Within HSE06 hybrid DFT, Cl2 Mg1 O2 Pb2 in I4/mmm is found to have a formation energy of -1.55 eV/atom. Co15 Cu2 Y2 in C2/m was studied in r2SCAN meta-GGA, where its formation energy equals -0.06 eV/atom. RhAs3 in Im-3 was studied in r2SCAN meta-GGA, where its formation energy equals -0.49 eV/atom. Within r2SCAN meta-GGA, Mn2 O8 Sr3 in R-3m is found to have a formation energy of -2.54 eV/atom. Cu4 Pt5 Sb1 in P4/m was studied in r2SCAN meta-GGA, where its formation energy equals -0.23 eV/atom. B1 Cr2 F3 O3 in P2/c was studied in r2SCAN+U, where its formation energy equals -2.75 eV/atom. Within HSE06 hybrid DFT, B2 K1 Li1 O4 in P2_1 is found to have a formation energy of -2.34 eV/atom. Within r2SCAN meta-GGA, B1 C2 Li5 in C2/m is found to have a formation energy of -0.09 eV/atom. Within r2SCAN meta-GGA, F6 Li4 Zn1 in C2/m is found to have a formation energy of -2.98 eV/atom. Within r2SCAN meta-GGA, B2 Hf2 Os5 in P4/mmm is found to have a formation energy of -0.23 eV/atom. TlLaF6 in P1 was studied in r2SCAN meta-GGA, where its formation energy equals -3.23 eV/atom. NdCu3Ru4O12 in Im-3 was studied in r2SCAN meta-GGA, where its formation energy equals -1.36 eV/atom. ThPtC6 in P-3m1 was studied in r2SCAN meta-GGA, where its formation energy equals -0.23 eV/atom. B2 Rh6 Sn1 Y1 in Fm-3m was studied in r2SCAN meta-GGA, where its formation energy equals -0.61 eV/atom. Within r2SCAN meta-GGA, AgVF6 in R-3 is found to have a formation energy of -2.56 eV/atom. Within r2SCAN+rVV10, I2 P1 Sr2 in C2/m is found to have a formation energy of -1.67 eV/atom. Within r2SCAN+U, Cl4 Cr1 La2 O2 in P-1 is found to have a formation energy of -2.80 eV/atom. Within r2SCAN meta-GGA, Br1 Fe2 Y2 in P6_3/mmc is found to have a formation energy of -0.56 eV/atom. Ge1 Ir2 Mn1 in Fm-3m was studied in r2SCAN meta-GGA, where its formation energy equals -0.31 eV/atom. Within DFT (PBE), Ge2 O6 Si1 in Fdd2 is found to have a formation energy of -1.98 eV/atom. As2 Co1 La1 Ru1 in Cccm was studied in r2SCAN meta-GGA, where its formation energy equals -0.79 eV/atom. Ca1 Eu2 O6 W1 in R-3 was studied in r2SCAN+rVV10, where its formation energy equals -3.09 eV/atom. Within rev-vdW-DF2, Cs1 I3 Sr1 in P4/mmm is found to have a formation energy of -1.64 eV/atom. Within r2SCAN meta-GGA, Bi3 Mg3 Pm1 in P6_3/mmc is found to have a formation energy of -0.53 eV/atom. Within DFT (PBE), Ni4Ga3Al in R3 is found to have a formation energy of -0.45 eV/atom. Within DFT (PBEsol), LaAl2 in P6/mmm is found to have a formation energy of -0.44 eV/atom. Experimentally, LaAl2 (cubic, Fd-3m) has a formation enthalpy of -151 kJ/mol (298 K). Within optB86b-vdW, Se5 Te1 in C2 is found to have a formation energy of -0.01 eV/atom. YAlH3F9 in R3 was studied in r2SCAN meta-GGA, where its formation energy equals -3.03 eV/atom. Within HSE06 hybrid DFT, Cu2 O3 Ti1 in C2/m is found to have a formation energy of -1.79 eV/atom. InAlCm2O6 in P21/c was studied in r2SCAN meta-GGA, where its formation energy equals -3.05 eV/atom. Within DFT (PBE), bütschliite K2Ca(CO3)2 is found to have a formation energy of -2.02 eV/atom. Br7 Mn2 Rb3 in I4/mmm was studied in r2SCAN+U, where its formation energy equals -1.65 eV/atom.